Within HSE06 hybrid DFT, a P interstitial (P_i) in cubic ordered Mg0.75Cd0.25Te [P-43m, cubic] (an ordered alloy) (remark: the guest may have taken a host atom's site) is found to have a nearest-neighbour P–Te distance, charge state +3 of 2.55 angstrom.